Computed values

When the (100) surface of HfTiN (space group Cmmm) (3.5 Å film) is calculated with SevenNet-0 (machine-learned potential), the surface energy γ is 1.71 J/m^2.
We ran MACE-MPA-0 (machine-learned potential) on the (11-20) surface of Mg5S4Te (space group R-3m) (3.8 Å film) and found that its surface energy γ is 0.40 J/m^2.
When the (11$\bar{2}$0) surface of delafossite copper indium oxide (6.7 Å slab) is calculated with CHGNet 0.3.0 (machine-learned potential), the surface energy γ is 0.50 J/m^2.
We ran LDA on the (100) surface of GaNO$_4$ (space group #82) (4.5 Å slab) (remark: doubtful: it includes the strain energy of another functional's geometry) and found that its surface energy γ is -0.35 J/m^2.
We ran MACE-MPA-0 (machine-learned potential) on the (110) surface of CoCu$_2$Ti (space group #99) (8.6 Å slab) and found that its surface energy γ is 1.58 J/m^2.
We ran PET-MAD-S 1.6 (machine-learned potential) on the (100) surface of GeSi$_2$C$_2$Sn (space group #119) (3.5 Å slab) and found that its surface energy γ is 0.91 J/m^2.
We ran GGA-PBEsol on the (100) surface of InScO$_3$ (space group #12) (11.5 Å slab) and found that its surface energy γ is 0.99 J/m^2.
When the (11$\bar{2}$0) surface of InGaSb$_2$ (space group #156) (4.5 Å slab) is calculated with vdW-DF-cx (remark: doubtful: it includes the strain energy of another functional's geometry), the surface energy γ is 0.44 J/m^2.
We ran GGA-PBEsol on the (110) surface of HfZrN2 (space group P4/mmm) (6.8 Å film) (remark: doubtful: it includes the strain energy of another functional's geometry) and found that its surface energy γ is 1.70 J/m^2.
When the (110) surface of GaSb (gallium antimonide) (4.4 Å slab) is calculated with rev-vdW-DF2 (remark: doubtful: it includes the strain energy of another functional's geometry), the surface energy γ is 0.47 J/m^2.
We ran GGA-PBEsol on the (10$\bar{1}$0) surface of Cd$_6$Te$_5$Se (space group #157) (6.9 Å slab) (remark: doubtful: it includes the strain energy of another functional's geometry) and found that its surface energy γ is 0.26 J/m^2.
When the (010) surface plane of Ta₂WCN₂ (space group Amm2) (13.8 Å slab) is calculated with GGA-PBE, the surface energy γ is 3.20 J/m^2.
When the (110) surface of Ru$_2$FePb (space group #225) (11.0 Å slab) is calculated with LDA (VWN) (remark: doubtful: it includes the strain energy of another functional's geometry), the surface energy γ is 1.76 J/m^2.
When the (100) surface of ε-Cu$_3$Sn (space group #59) (4.3 Å slab) is calculated with r²SCAN (remark: doubtful: it includes the strain energy of another functional's geometry), the surface energy γ is 0.97 J/m^2.
We ran WC on the (100) surface of KNaSe (space group Pnma) (8.1 Å film) (remark: doubtful: it includes the strain energy of another functional's geometry) and found that its surface energy γ is 0.43 J/m^2.
When the (010) surface of Ga$_3$AlAs$_2$P$_2$ (space group #8) (9.8 Å slab) is calculated with GGA-PBEsol, the surface energy γ is 0.81 J/m^2.
We ran LDA on the (10$\bar{1}$1) surface of akimotoite (magnesium metasilicate) (space group #148) (15.6 Å slab) and found that its surface energy γ is 2.05 J/m^2.
When the (010) surface of In$_2$AuSb$_3$ (space group #44) (7.0 Å slab) is calculated with GGA-PBE (remark: doubtful: it includes the strain energy of another functional's geometry), the surface energy γ is 0.42 J/m^2.
We ran r2SCAN+SOC on the (11$\bar{2}$0) surface of AgCuAl$_2$ (space group #187) (5.7 Å slab) (remark: doubtful: it includes the strain energy of another functional's geometry) and found that its surface energy γ is 1.03 J/m^2.
When the (11$\bar{2}$0) surface of Ca$_2$SbCl (space group #156) (4.6 Å slab) is calculated with LDA (remark: doubtful: it includes the strain energy of another functional's geometry), the surface energy γ is 0.52 J/m^2.
When the (10-10) surface of Nb2C (space group P-3m1) (8.1 Å film) is calculated with PET-OMat-S (machine-learned potential), the surface energy γ is 2.74 J/m^2.
When the (100) surface of tetragonal zirconia (3.6 Å slab) is calculated with GGA-PBEsol, the surface energy γ is 0.95 J/m^2. Experiment gives ZrO2 (tetragonal, P42/nmc) a mean surface energy of 0.9 J/m² (powder, nanostructure, surface enthalpy, nanocrystalline, area from XRD crystallite size, oxide melt solution calorimetry).
When the (100) surface of alpha-PbO2-type GeO2 (space group Pbcn) (4.3 Å film) is calculated with r²SCAN, the surface energy γ is 1.65 J/m^2.
When the (001) surface of rock-salt LuBi (space group Fm-3m) (6.2 Å film) is calculated with GGA-PBEsol (remark: doubtful: it includes the strain energy of another functional's geometry), the surface energy γ is 0.57 J/m^2.